Simulation summary

A sheet of Pb2SeTe was studied in rev-vdW-DF2, where its hole mass (harmonic mean over directions) equals 0.138 m_e.

Within HSE03, SnWS$_{3}$Se (P3m1, no. 156) (-1% equibiaxial strain in (0001)) is found to have a theoretical smallest direct gap of 1.524 eV.